| compound | system | theory | remark | ⁷³Ge principal hyperfine coupling constant of smallest magnitude [MHz] | intermediate-magnitude principal value of the ⁷³Ge hyperfine tensor [MHz] | germanium-73 hyperfine interaction along the principal axis of strongest coupling [MHz] |
|---|---|---|---|---|---|---|
| Si | Ge-vacancy pair (Ge_Si–V_Si), charge +1, spin 1/2, about Cs symmetry, nucleus: Ge with 3 Si at 2.40 to 2.44 Å, part of the defect, 3.78 Å from the atom with the most spin | DFT-HSE06 | sensitive to the k-mesh; the isotropic part lacks core polarization | -25.3 | -26.1 | -33.2 |